Simulation summary

With r2SCAN meta-GGA, we obtain for Li2Sc2USe6 in C2/m a V_zz(Li) of 0.012 ×10²¹ V/m², a η of the EFG at Li of 0.20, a Li quadrupolar coupling magnitude of 0.012 MHz, a highest ν_NQR(Li) of 0.006 MHz, a V_zz(Sc) of 0.65 ×10²¹ V/m² and a η of the EFG at Sc of 0.06. With r²SCAN+U, we obtain for Ni2MnIrO8 in Cmmm a V_zz(Ni) of 2.93 ×10²¹ V/m², a η of the EFG at Ni of 0.14, a Ni quadrupolar coupling magnitude of 11.5 MHz, a highest ν_NQR(Ni) of 5.76 MHz, a V_zz(Mn) of -7.06 ×10²¹ V/m² and a η of the EFG at Mn of 0.89. With r2SCAN meta-GGA, we obtain for Sc2CoAg in P4/mmm a V_zz(Sc) of 0.15 ×10²¹ V/m², a η of the EFG at Sc of 0.00, a Sc quadrupolar coupling magnitude of 0.790 MHz, a highest ν_NQR(Sc) of 0.169 MHz, a V_zz(Co) of 1.01 ×10²¹ V/m² and a η of the EFG at Co of 0.00. Calculations on Tl₂AsOF₅ in I4mm with r²SCAN+rVV10 yield a V_zz(Tl) of -12.0 ×10²¹ V/m², a η of the EFG at Tl of 0.03, a V_zz(As) of -13.7 ×10²¹ V/m², a η of the EFG at As of 0.00, an As quadrupolar coupling magnitude of 103 MHz and a highest ν_NQR(As) of 51.3 MHz. With r²SCAN+rVV10, we obtain for InSn2Sb in I-42d a V_zz(In) of -0.04 ×10²¹ V/m², a V_zz(Sn) of -21.5 ×10²¹ V/m², a η of the EFG at Sn of 0.58, a V_zz(Sb) of 1.23 ×10²¹ V/m², a η of the EFG at Sb of 0.00 and a Sb quadrupolar coupling magnitude of 16.2 MHz. With r2SCAN meta-GGA, we obtain for the Mg-Mn-Rh compound Mg₃MnRh₄ in Pmmm a V_zz(Mn) of -0.54 ×10²¹ V/m², a η of the EFG at Mn of 0.17, a Mn quadrupolar coupling magnitude of 4.29 MHz and a highest ν_NQR(Mn) of 1.28 MHz. Calculations on the yttrium manganese gold carbide Y₂MnAuC in P4/mmm with r2SCAN meta-GGA yield a V_zz(C) of -1.09 ×10²¹ V/m² and a η of the EFG at C of 0.00. Calculations on the sodium manganese vanadium telluride Na₂Mn₂VTe₆ in C2/m with r²SCAN+rVV10 yield a V_zz(Na) of -0.26 ×10²¹ V/m², a η of the EFG at Na of 0.70, a Na quadrupolar coupling magnitude of 0.651 MHz, a highest ν_NQR(Na) of 0.351 MHz, a V_zz(Mn) of -0.19 ×10²¹ V/m² and a η of the EFG at Mn of 0.19. Calculations on the francium hafnium sulfide Fr₂HfS₃ in Cmcm with r²SCAN+rVV10 yield a V_zz(Fr) of -12.2 ×10²¹ V/m², a η of the EFG at Fr of 0.54, a V_zz(Hf) of 9.68 ×10²¹ V/m², a η of the EFG at Hf of 0.51, a Hf quadrupolar coupling magnitude of 789 MHz and a highest ν_NQR(Hf) of 164 MHz. Calculations on the copper gallium fluoride Cu₃GaF₈ in P2₁ with r²SCAN+U yield a V_zz(Ga) of -3.65 ×10²¹ V/m², a η of the EFG at Ga of 0.46, a Ga quadrupolar coupling magnitude of 15.1 MHz and a highest ν_NQR(Ga) of 7.81 MHz. Calculations on the La-Ir-Pd compound La₄IrPd in P2₁/m with r2SCAN meta-GGA yield a V_zz(Pd) of -9.76 ×10²¹ V/m², a η of the EFG at Pd of 0.87, a Pd quadrupolar coupling magnitude of 156 MHz and a highest ν_NQR(Pd) of 42.1 MHz. Calculations on the manganese tin sulfide MnSn₃S₆ in P2₁/m with r2SCAN meta-GGA yield a V_zz(Mn) of 2.40 ×10²¹ V/m², a η of the EFG at Mn of 0.64, a Mn quadrupolar coupling magnitude of 19.1 MHz and a highest ν_NQR(Mn) of 5.37 MHz. With r²SCAN+rVV10, we obtain for the potassium mercury rhodium chloride KHg₂RhCl₈ in P-1 a V_zz(K) of 1.65 ×10²¹ V/m², a η of the EFG at K of 0.26, a K quadrupolar coupling magnitude of 2.41 MHz, a highest ν_NQR(K) of 1.22 MHz, a V_zz(Rh) of -2.66 ×10²¹ V/m² and a η of the EFG at Rh of 0.73. Calculations on the rubidium copper plutonium chloride RbCuPuCl₅ in C2/c with r²SCAN+U yield a V_zz(Rb) of 4.91 ×10²¹ V/m², a η of the EFG at Rb of 0.11, a Rb quadrupolar coupling magnitude of 15.9 MHz, a highest ν_NQR(Rb) of 7.95 MHz, a V_zz(Cu) of -0.85 ×10²¹ V/m² and a η of the EFG at Cu of 0.45. With r²SCAN+rVV10, we obtain for the strontium lead bromide SrPb₂Br₆ in R-3m a V_zz(Sr) of 2.33 ×10²¹ V/m², a η of the EFG at Sr of 0.00, a Sr quadrupolar coupling magnitude of 17.2 MHz, a highest ν_NQR(Sr) of 2.86 MHz, a V_zz(Pb) of 7.16 ×10²¹ V/m² and a η of the EFG at Pb of 0.00. With r2SCAN meta-GGA, we obtain for CuLa₂N₂F₂ in I4/mmm a V_zz(F) of 0.90 ×10²¹ V/m² and a η of the EFG at F of 0.00. With r²SCAN+U, we obtain for NiCu₂YSr₂O₇ in Ima2 a V_zz(Sr) of -3.59 ×10²¹ V/m², a η of the EFG at Sr of 0.48, a Sr quadrupolar coupling magnitude of 26.4 MHz, a highest ν_NQR(Sr) of 4.32 MHz, a V_zz(Y) of -2.89 ×10²¹ V/m² and a η of the EFG at Y of 0.03. With r2SCAN meta-GGA, we obtain for the Ta-Ni-Zn compound Ta₂Ni₉Zn in P4/mmm a V_zz(Ta) of 1.88 ×10²¹ V/m², a η of the EFG at Ta of 0.00, a Ta quadrupolar coupling magnitude of 144 MHz, a highest ν_NQR(Ta) of 30.9 MHz, a V_zz(Zn) of 0.40 ×10²¹ V/m² and a η of the EFG at Zn of 0.00. Calculations on C₄H₈Cl₂CuN₂O₄ in C2/c with r²SCAN+rVV10 yield a V_zz(N) of 4.20 ×10²¹ V/m², a η of the EFG at N of 0.22, a N quadrupolar coupling magnitude of 2.07 MHz, a highest ν_NQR(N) of 1.67 MHz, a V_zz(Cu) of -13.2 ×10²¹ V/m² and a η of the EFG at Cu of 0.21. With r2SCAN meta-GGA, we obtain for NpMn2Ge2 in I4/mmm a V_zz(Mn) of -1.53 ×10²¹ V/m², a η of the EFG at Mn of 0.36, a Mn quadrupolar coupling magnitude of 12.2 MHz, a highest ν_NQR(Mn) of 3.59 MHz, a V_zz(Ge) of 7.89 ×10²¹ V/m² and a η of the EFG at Ge of 0.11. With r²SCAN+rVV10, we obtain for Rb2Ba3Cu2Sb2S10 in C2/m a V_zz(Rb) of -2.63 ×10²¹ V/m², a η of the EFG at Rb of 0.69, a Rb quadrupolar coupling magnitude of 8.48 MHz, a highest ν_NQR(Rb) of 4.56 MHz, a V_zz(Cu) of -2.48 ×10²¹ V/m² and a η of the EFG at Cu of 0.83. With r²SCAN+rVV10, we obtain for Cs5BiH2 in Cmcm a V_zz(Bi) of 24.6 ×10²¹ V/m², a η of the EFG at Bi of 0.78, a Bi quadrupolar coupling magnitude of 251 MHz, a highest ν_NQR(Bi) of 39.6 MHz, a V_zz(H) of -0.035 ×10²¹ V/m² and a η of the EFG at H of 0.68. With r²SCAN+rVV10, we obtain for Li2BaTiSe4 in I-42m a V_zz(Se) of 0.88 ×10²¹ V/m² and a η of the EFG at Se of 0.77. Calculations on CaSiN₂ (calcium silicon nitride) in Cmce with r2SCAN meta-GGA yield a V_zz(Ca) of -5.68 ×10²¹ V/m², a η of the EFG at Ca of 0.53, a Ca quadrupolar coupling magnitude of 5.60 MHz, a highest ν_NQR(Ca) of 1.16 MHz, a V_zz(Si) of 1.87 ×10²¹ V/m² and a η of the EFG at Si of 0.50.